r2SCAN+D3(BJ) gives AsFI₂ (Cm) (remark: doubtful) an electron effective mass of 1.41 mₑ.
r2SCAN+D3(BJ)-ATM predicts that C₈H₁₀BrNO (P1̄) has an electron effective mass of 2.85 mₑ.
r2SCAN+D4 gives phosphorus(III) fluoride (PF₃) (Ama2) (biaxially strained by +0.75% in the (100) plane) an electron effective mass of 1.87 mₑ.
r²SCAN predicts that RbKNaSb (P3̄m1) has an electron effective mass of 0.16 mₑ.
PBEsol+D3(BJ) gives C5H3I2N (Fmm2) (at 1 GPa) an electron effective mass of 0.72 mₑ.
HSE predicts that Y3NbO7 (Cmcm) (+2.4% biaxial strain in the (001) plane, other dimensions held) (remark: doubtful) has an electron effective mass of 1.21 mₑ.
HSE gives Mg₃ZnIn₂P₂N₈ (P1) an electron effective mass of 0.30 mₑ.
r2SCAN+D3(BJ) predicts that C₁₀H₈As₃O₆V (C2) has an electron effective mass of 1.04 mₑ.
GGA-PBEsol gives AgPbSeF (P4/nmm) (+2% biaxial strain in the (001) plane) (remark: doubtful: two programs disagree under PBEsol) an electron effective mass of 0.32 mₑ.
LDA gives CsZn₂I₅ (C2) an electron effective mass of 0.34 mₑ.
PBEsol+D3 predicts that CsPbInBr5Cl (P1) has an electron effective mass of 1.18 mₑ.
mBEEF gives monoclinic ferrocene (C₁₀H₁₀Fe) (pressure: 3 GPa) an electron effective mass of 3.29 mₑ.